{"formula": "Zr3Ti3CoSeS", "sg": "P-6", "xc": "MACE-MPA-0 (machine-learned potential)", "aggregate shear-wave velocity VS [km/s]": 3.014, "elastic Debye temperature θD [K]": 392.3}
{"formula": "ScSbO4", "sg": "P21/c", "case": "(001) facet, 7.9 Å film", "xc": "r2SCAN", "specific surface energy [J m⁻²]": 1.6}
{"formula": "Fe2PdNi6", "case": "(001)-oriented slab, about 7 Å thick (on the ordered crystal's own axes), with Co for the outermost Ni", "xc": "LDA", "net magnetization [μB per atom]": 1.3}
{"formula": "Ca4FeMn2C5", "sg": "C2/m", "xc": "HSE06", "density of states within about 0.4 eV of the Fermi energy [states/eV per atom]": 0.306, "spin polarization P close to the Fermi level [%]": -50.90, "maximum site-projected spin moment [μB]": 3.598}
{"formula": "MAX-phase V2GaC", "case": "point defect Co_Ga, 1 in 8", "xc": "PBEsol+DMFT", "highest long-lived on-site d-electron moment in the paramagnetic (PM) phase [μB]": 1.007, "largest instantaneous d-shell magnetic moment [μB]": 1.791}
{"formula": "In2Al", "sg": "C2/c", "case": "(001) facet, 11.1 Å film", "xc": "r²SCAN+D3(BJ)-ATM+SOC", "remark": "doubtful", "density of states within about 0.2 eV of the Fermi energy [states/eV per atom]": 0.463}
{"formula": "GdCuO2", "sg": "R-3m", "case": "(11-20) facet, 5.4 Å film", "xc": "HSE06", "electron affinity [eV]": 1.5}
{"formula": "SrLaCu2Sb2", "sg": "P-3m1", "case": "(11-20) facet, 6.6 Å film", "xc": "PBEsol", "WF [eV]": 3.4}
{"formula": "BaAgSb", "sg": "P63/mmc", "case": "point defect Cd_Ag, 1 in 8", "xc": "HSE06", "remark": "doubtful: it includes the strain energy of another functional's geometry", "substitutional energy [eV]": 0.8}
{"formula": "Ti4TaNb3Ru8", "sg": "R-3m", "case": "point defect W_Ti (site 1 of 2), 8.33% W", "xc": "r2SCAN", "remark": "doubtful: the result may have an error that comes from the set-up or the analysis", "⟨dNN⟩ (dopant site, 8-fold coordination) [Å]": 2.772}
{"formula": "NiCuSn4", "sg": "P4/mmm", "case": "point defect Cd_Sn, 1 in 16", "xc": "r2SCAN", "density of states within about 0.4 eV of the Fermi energy [states/eV per atom]": 0.370}
{"formula": "SrNbNO2", "sg": "P4mm", "case": "point defect La_Sr, 1 in 8", "xc": "vdW-DF-cx", "remark": "doubtful: it includes the strain energy of another functional's geometry", "substitutional energy [eV]": -0.9}
{"formula": "Zr3In2Al", "sg": "P4/mmm", "xc": "TM", "cell volume per atom [Å3/atom]": 21}
{"formula": "LaCoNi", "sg": "P-6m2", "case": "neutral point defect N_i, 24-atom cell", "xc": "LDA", "spin polarization P close to the Fermi level [%]": -5.06, "total spin moment per cell [μB]": 2.12, "maximum site-projected spin moment [μB]": 0.894}
{"formula": "CuAg3Al4O8", "sg": "R-3m", "xc": "PBEsol", "harmonic mean of the directional hole effective masses [mₑ]": 0.906, "isotropic shear modulus μ (Hill approximation) [GPa]": 68.84, "Hill-averaged Young's modulus [GPa]": 182.3, "elastic constant C11 [GPa]": 299.1, "elastic constant C12 [GPa]": 83.33, "elastic constant C13 [GPa]": 79.16}
{"formula": "CaFeO2Cl", "sg": "C2/m", "xc": "r²SCAN+rVV10", "remark": "not the ground state", "calculated maximum gap around the Fermi energy [eV]": 0.881, "calculated HOMO-LUMO gap [eV]": 0.881}
{"formula": "RhPtAg", "sg": "P2/m", "xc": "BEEF-vdW", "density of states within about 0.4 eV of the Fermi energy [states/eV per atom]": 1.326}
{"formula": "Sc2AsS", "sg": "R-3m", "xc": "r2SCAN", "density of states within about 0.4 eV of the Fermi energy [states/eV per atom]": 0.393}
{"formula": "AlNbCN", "sg": "P3m1", "case": "neutral Al vacancy, 36-atom cell", "xc": "r²SCAN+SOC", "density of states within about 0.4 eV of the Fermi energy [states/eV per atom]": 0.319}
{"formula": "LiLuC2O6", "sg": "R-3", "case": "point defect Cd_Lu, 1 in 4", "xc": "MVS", "total spin moment per cell [μB]": 0.997, "maximum site-projected spin moment [μB]": 0.073}
{"formula": "CdHg2Zn2Te5", "sg": "P1", "case": "Al substituting for Zn (site 2 of 2), 1 in 6", "xc": "r2SCAN", "remark": "doubtful: the k-mesh, or the interpolation on it, may be too coarse", "a [Å]": 4.537, "lattice parameter b [Å]": 4.579}
{"formula": "HfTi4N", "sg": "P-1", "case": "point defect Fe_Ti (14-fold site), 1 in 24", "xc": "r2SCAN", "density of states within about 0.4 eV of the Fermi energy [states/eV per atom]": 0.845, "spin polarization P close to the Fermi level [%]": 0.80, "total spin moment per cell [μB]": 2.733, "maximum site-projected spin moment [μB]": 2.546}
{"formula": "CaPb2O2Cl2", "sg": "C2/m", "case": "two-dimensional (2D) nanosheet, 1 layer", "xc": "HSE06", "electron band mass [mₑ]": 0.42}
{"formula": "PdNiCuIn2", "sg": "P3m1", "xc": "MACE-MPA-0 (machine-learned potential)", "compression modulus [GPa]": 91}